{"formula": "ZrO2 (polar orthorhombic Pca2₁) doped with Nd on 6.25% of the cation sublattice and charge-balanced by vacancies on 1.56% of O sites", "case": "(001) film at 0% biaxial strain, one quasi-random Zr30Nd2O63 cell, single domain, axis 1 the long one and 3 along the polarization as counted from fluorite", "xc": "DFT (LDA)", "remark": "not checked against measurements", "elastic constant C44 [GPa]": 81, "elastic constant C55 [GPa]": 80, "elastic constant C66 [GPa]": 112}